First-principles data

ordered In0.5Al0.5Se [I4/mcm] by HSE -> theoretical density 4.83 g cm⁻³, E_compound − E_competing phases -23 meV per atom
TiAu2 [I4/mmm] by GGA-PBEsol -> theoretical density 14.87 g cm⁻³, E_compound − E_competing phases -54 meV per atom, Fermi-level density of states 0.47 per eV per atom
Ca3Al3N5 [P-1] by r²SCAN -> theoretical density 3.10 g cm⁻³, E_compound − E_competing phases -6 meV per atom, cohesive energy 5.12 eV/atom
BeHgGe2As4 [I-4] by r²SCAN -> theoretical density 6.05 g cm⁻³, E_compound − E_competing phases 59 meV per atom, cohesive energy 3.02 eV/atom
BaAu2S2 [I41/amd] by r²SCAN -> theoretical density 7.30 g cm⁻³, E_compound − E_competing phases -59 meV per atom, cohesive energy 4.06 eV/atom
CaAu2O4 [I41/a] by r²SCAN -> theoretical density 9.09 g cm⁻³, E_compound − E_competing phases -215 meV per atom, cohesive energy 4.14 eV/atom
ZnAlCrO4 [Imma] by r2SCAN+U -> theoretical density 5.01 g cm⁻³, E_compound − E_competing phases 2 meV per atom
SrGa(BO3)F2 [P-62c] by r²SCAN -> theoretical density 4.66 g cm⁻³, E_compound − E_competing phases 36 meV per atom, cohesive energy 5.66 eV/atom
Zr2PdSb3 [P-4m2] by rev-vdW-DF2 -> theoretical density 8.09 g cm⁻³, E_compound − E_competing phases 54 meV per atom, Fermi-level density of states 0.51 per eV per atom
Mg3MnTe4 [I-42m] by r²SCAN -> theoretical density 3.98 g cm⁻³, E_compound − E_competing phases 11 meV per atom, cohesive energy 3.12 eV/atom
Sr2InOsO6 [P21/c] by r²SCAN -> theoretical density 7.28 g cm⁻³, E_compound − E_competing phases -36 meV per atom, cohesive energy 5.33 eV/atom
3R graphite (carbon) by r2SCAN+rVV10 -> theoretical density 2.28 g cm⁻³, E_compound − E_competing phases 0 meV per atom, cohesive energy 7.71 eV/atom, Fermi-level density of states 0.00 per eV per atom; vs experiment: C (diamond, Fd-3m): cohesive energy 170.9 kcal/mol, or 7.411 eV per atom (heat of sublimation); C (phase not stated): density 3.5 g/cm³ (293 K, higher of two allotrope values)
Ca3ScPd4 [Pmmm] by r²SCAN -> theoretical density 5.92 g cm⁻³, E_compound − E_competing phases 0 meV per atom, cohesive energy 4.07 eV/atom, Fermi-level density of states 0.37 per eV per atom
Nd6ErTe8 [Fm-3m] by r2SCAN+rVV10 -> theoretical density 6.80 g cm⁻³, E_compound − E_competing phases 4 meV per atom, Fermi-level density of states 0.47 per eV per atom
Sr2CaSn5 [Cmcm] by r²SCAN -> theoretical density 5.50 g cm⁻³, E_compound − E_competing phases 36 meV per atom, cohesive energy 3.35 eV/atom, Fermi-level density of states 0.38 per eV per atom
Cs4BaI5 [I4/m] by r²SCAN -> theoretical density 3.94 g cm⁻³, E_compound − E_competing phases 71 meV per atom, cohesive energy 2.78 eV/atom, Fermi-level density of states 0.53 per eV per atom
ordered CuGa0.5Al0.5S2 [I-4] by r2SCAN+rVV10 -> theoretical density 4.00 g cm⁻³, E_compound − E_competing phases 1 meV per atom, cohesive energy 4.26 eV/atom
In5As3S3 [Pmm2] by r²SCAN -> theoretical density 4.72 g cm⁻³, E_compound − E_competing phases 43 meV per atom, cohesive energy 3.19 eV/atom
LiY3Te4 [I4/mmm] by GGA-PBEsol -> theoretical density 5.88 g cm⁻³, E_compound − E_competing phases 8 meV per atom, Fermi-level density of states 0.38 per eV per atom
ZrBi2 [I4/mmm] by r2SCAN+rVV10 -> theoretical density 11.01 g cm⁻³, E_compound − E_competing phases 85 meV per atom, cohesive energy 3.99 eV/atom, Fermi-level density of states 0.49 per eV per atom
CaPtIn2 [Cmcm] by r²SCAN -> theoretical density 8.51 g cm⁻³, E_compound − E_competing phases -52 meV per atom, cohesive energy 3.96 eV/atom, Fermi-level density of states 0.40 per eV per atom
Pu2Si3 [Cmcm] by r²SCAN -> theoretical density 9.39 g cm⁻³, E_compound − E_competing phases -1 meV per atom, cohesive energy 4.74 eV/atom, Fermi-level density of states 0.48 per eV per atom; vs experiment: Pu2Si3 (pseudo-AlB2 type, P6/mmm): density 8.77 g/cm³ (silicon vacancies on AlB2-type lattice, X-ray density)
La3RhSe2 [Immm] by r²SCAN -> theoretical density 6.62 g cm⁻³, E_compound − E_competing phases 40 meV per atom, cohesive energy 5.45 eV/atom, Fermi-level density of states 0.83 per eV per atom
kesterite-type CuZn2InS4 by r²SCAN -> theoretical density 4.46 g cm⁻³, E_compound − E_competing phases 4 meV per atom, cohesive energy 3.44 eV/atom
SrNiAl4 [Pmma] by r²SCAN -> theoretical density 3.69 g cm⁻³, E_compound − E_competing phases 15 meV per atom, cohesive energy 3.89 eV/atom, Fermi-level density of states 0.27 per eV per atom
ScNb2C3 [P-3m1] by r²SCAN -> theoretical density 6.37 g cm⁻³, E_compound − E_competing phases 7 meV per atom, cohesive energy 7.35 eV/atom, Fermi-level density of states 0.27 per eV per atom
Ag2CdIn [Pmm2] by r²SCAN -> theoretical density 9.48 g cm⁻³, E_compound − E_competing phases 18 meV per atom, cohesive energy 2.35 eV/atom, Fermi-level density of states 0.25 per eV per atom
BiRhS [P213] by r²SCAN -> theoretical density 9.67 g cm⁻³, E_compound − E_competing phases -69 meV per atom, cohesive energy 4.05 eV/atom; vs experiment: density 9.88 g/cm³ (pyrite-type derivative, 298 K, X-ray density)
Pr2Zn7Al [P-4m2] by GGA-PBEsol -> theoretical density 6.89 g cm⁻³, E_compound − E_competing phases 3 meV per atom, Fermi-level density of states 0.55 per eV per atom
RaGe6N8 [Imm2] by r²SCAN -> theoretical density 6.11 g cm⁻³, E_compound − E_competing phases -46 meV per atom, cohesive energy 4.55 eV/atom
NbPtSi [Pnma] by r²SCAN -> theoretical density 11.52 g cm⁻³, E_compound − E_competing phases -108 meV per atom, cohesive energy 6.46 eV/atom, Fermi-level density of states 0.49 per eV per atom
gallium vanadate [Cmcm] by r2SCAN+U -> theoretical density 4.46 g cm⁻³, E_compound − E_competing phases -14 meV per atom